Within DFT (r2SCAN), Ta6GeBi in P4/nmm is found to have a mass per unit volume of 14.59 g/cc, an E_compound − E_competing phases of 88 meV per atom, a cohesive energy of 6.82 eV per atom and an electronic DOS g(EF) of 0.73 per eV per atom.
Within DFT (r2SCAN), rhombohedral Be8MgP6 in R-3m, No. 166 is found to have a mass per unit volume of 2.29 g/cc, an E_compound − E_competing phases of 76 meV per atom, a cohesive energy of 3.83 eV per atom and an electronic DOS g(EF) of 0.14 per eV per atom.